Computed values

[SCAN0] HfBa2OS3 (space group Immm), under biaxial strain of -1% in the (001) plane: computed minimum vertical band gap = 3.451 eV
[DFT (PBEsol)] PdPtFe6 (space group Fm-3m), +0.5% uniaxial strain parallel to [001]: D_calc = 10.68 g/cm3, avg. NN distance r_NN = 2.590 Å, smallest first-neighbour distance of palladium = 2.590 Å, maximum distance from Pd to its first-shell neighbors = 2.599 Å, mean strain normal to the load axis = -0.225 %
[DFT (PBEsol)] MnCsSb (space group P4/nmm), cell parameters taken from RbMnSb (remark: doubtful): hole effective mass m_h* harmonically averaged over directions = 0.933 m0
[PET-OMat-S (machine-learned potential)] GeCoSi (space group Pnma) (remark: without LO-TO splitting): highest-frequency Γ mode without LO–TO splitting = 364 cm^-1
[DFT (r2SCAN)] VPbO3 (space group P21/m), ferromagnetic order: a = 6.233 Å, length of lattice vector b = 3.811 Å, c lattice constant = 6.519 Å, D_calc = 6.856 g/cm3, avg. NN distance r_NN = 1.881 Å, ∠(a, c) of the conventional cell = 106.7 deg
[hybrid DFT (HSE06)] Al4CoFeO8 (space group F-43m) (remark: not the ground state): magnetization M = 0.5 Bohr magnetons per atom
[DFT (PBEsol)] BaSrIrMg (space group R3m), -2.4% biaxial strain in the (0001) plane: computed E_g = 0.0 eV
[DFT (r2SCAN)] GaHgMn4C2 (space group P-6m2), alternating spin-up and spin-down (11-20) planes: mean atomic volume = 12 Å³/atom
[DFT (PBEsol)] Ir2SrSi2 (space group I4/mmm): computed E_g = 0.0 eV
[hybrid DFT (HSE06)] MgSr2Se3 (space group Immm): computed E_g = 3.0 eV
[r2SCAN+D3(BJ)] C16H30Si2 (space group P-1), P = 1.5 GPa (remark: doubtful: two programs disagree under rVV10): hole effective mass m_h* harmonically averaged over directions = 2.565 m0
[PET-OMAD-S (machine-learned potential)] ZrHfCd2N4 (space group Imma), Imma-type order, 62% pairs of dissimilar atoms: bulk elastic modulus = 198 GPa
[hybrid DFT (HSE06)] SrLi2GeSe4 (space group I-42m), P = 0.5 GPa: volume change = -1.350 %
[PET-OMat-S (machine-learned potential)] Be2Sn3Se4Te (space group R3m): mean atomic volume = 30 Å³/atom
[mTASK] Cd2In2O5 (space group R3m): computed E_g = 1.5 eV
[r2SCAN+rVV10] W2CrTe4Se2 (space group P3m1), no spin: near-Fermi-level density of states (DOS, window half-width ≈ 0.4 eV) = 0.369 states/eV per atom
[vdW-DF-cx] SnIrCoMg (space group F-43m), under biaxial strain of -3% in the (110) plane: magnetization M = 0.0 Bohr magnetons per atom
[hybrid DFT (HSE06)] ZrPbLa2O6 (space group R3): computed minimum vertical band gap = 4.275 eV, median photon energy of the optical transitions = 8.861 eV
[r2SCAN+D4] C4H11NO2 (space group P21/c), at 3 GPa: computed E_g = 6.1 eV
[SCAN+rVV10] V2WS2Se4 (space group P3m1), alternating spin-up and spin-down (11-20) planes: near-Fermi-level density of states (DOS, window half-width ≈ 0.4 eV) = 0.311 states/eV per atom, largest atomic spin magnetic moment = 0.497 Bohr magnetons
[PET-OMat-S (machine-learned potential)] Zn5MgSe2Te4 (space group P3m1): elastic tensor component C44 = 16.53 GPa, polycrystalline Poisson's ratio ν (Hill average) = 0.303, v_L (polycrystal) = 3.738 km/s, polycrystalline transverse sound velocity = 1.986 km/s, Debye temperature from elastic wave velocities = 216.7 K
[optB88-vdW] AuH (space group P63mc): mean atomic volume = 13 Å³/atom
[HSEsol] TlSiP (space group R3m): mean atomic volume = 24 Å³/atom
[HSE03] wurtzite magnesium telluride: computed minimum vertical band gap = 3.112 eV, hole effective mass m_h* harmonically averaged over directions = 0.471 m0; vs observed: band gap = 3.49 eV (β, wurtzite, direct)